Calculated properties

| Formula | Space group | Method | Magnetic moment per atom [Bohr magnetons per atom] |
|---|---|---|---|
| Nb6Si5 | Ccce | r2SCAN meta-GGA | 0.00 |
| Zr2GeSeS4 | R3m | r2SCAN meta-GGA | 0.00 |